First-principles data

Formula & Symmetry & Functional & Shear elastic modulus [GPa] & Elastic modulus [GPa] \\
\hline
F1 N1 S1 Sr1 Zr1 & P4/nmm & r²SCAN & 35 & 92 \\
K2BaTe2 & P4/nmm & r²SCAN+rVV10 & 12 & 31 \\
Ca2 Cu1 Fe2 O7 Sr1 & P4/mmm & r²SCAN+U & 60 & 157 \\
BaSrAu2As2 & Pmma & r²SCAN+rVV10 & 36 & 91 \\
Cs4(CN)I3 & Cm & r²SCAN & 6 & 16 \\
lithium ruthenium niobium oxide (Li$_2$RuNbO$_6$) & R3 & r²SCAN & 90 & 221 \\
Cd3InCr8AsS15 & Pm & r²SCAN & 35 & 92 \\
magnesium mercury nickel oxide (MgHgNi$_2$O$_4$) & P$\bar{3}$m1 & r²SCAN+U & 35 & 97 \\
Fe$_4$CoAl$_5$ intermetallic & P4/m & r²SCAN & 96 & 237 \\
CdMnGeO4 & Imma & r²SCAN+U+rVV10 & 57 & 152 \\
HfTiWAu intermetallic & P4/nmm & r²SCAN & 48.2 & 132 \\
potassium yttrium pyrophosphate & P2$_1$/c & r²SCAN+rVV10 & 22 & 55 \\
Sr3Ca5Mn8O24 & Pmc21 & r²SCAN & 115 & 288 \\
AgAu$_6$Zn$_2$Al intermetallic & P4/mmm & r²SCAN+rVV10 & 27 & 76 \\
Na2Li2NiCo2W2O11 & C2 & r²SCAN+U & 19 & 52 \\
lithium calcium manganese phosphide (LiCa$_2$Mn$_2$P$_3$) & Cmcm & r²SCAN & 36 & 88 \\